## bixbyite indium oxide, Zr_{In}-Mg_{In} pair, lowest-energy configuration for each charge state
HSE06 results
remark: not checked against measurements
P_min (q = 0), lowest principal value of the elastic dipole tensor P_ij (P > 0 for expansion): -6.3 eV
P_2 (q = 0), elastic dipole tensor eigenvalue with P_1 ≤ P_2 ≤ P_3 (positive for expansion): -5.7 eV
largest principal value of the elastic dipole tensor in charge state 0 (positive for lattice expansion): -5.3 eV

## monoclinic zirconia, V_{O}-La_{Zr} pair, charge +1, on the O site with 3 Zr at 2.05 to 2.16 Å, atom: O with 2 Zr at 2.00 to 2.11 Å and 1 La at 2.23 Å, 2.2 Å from the defect
HSE06 ΔSCF on r2SCAN geometries results
remark: such values missed their lab check
O 1s core-level shift relative to the same site in the perfect crystal: -0.17 eV
ΔE_B(O 1s) relative to the perfect-crystal O site average: -0.42 eV

## pristine monoclinic HfO2(-111), Se atom (in HSe; bonded to H, and to 2 Hf of the surface) of reacted H2Se (split into HSe (on Hf) and H (on O)), surface coverage 0.76 nm⁻²
r2SCAN ΔSCF on r2SCAN+rVV10 geometries results
remark: not checked against measurements; other products may be lower
Se 3d5/2 XPS peak shift in binding energy, referenced to Se with 2 bonded H neighbours in H2Se vapour: -2.97 eV
Se 3d5/2 XPS shift due to initial-state effects, relative to Se with 2 bonded H neighbors in H2Se vapor: -0.63 eV
Se 3d5/2 BE shift due to final-state effects, referenced to Se with 2 bonded H neighbors in H2Se vapor: -2.34 eV

## diamond-cubic germanium (Fd-3m), Pt_{Ge} defect, at the measured lattice, charge -1, spin 1/2, about Cs symmetry, nucleus: Ge with 1 Pt at 2.39 Å and 3 Ge at 2.44 to 2.49 Å, 2.39 Å from the atom with the most spin, mean of 2 alike
PBEsol on HSE06 geometries results
remark: not a gapped ground state in this method; sensitive to the k-mesh
spin-up minus spin-down electron count in the atom's Voronoi cell: 0.049 electrons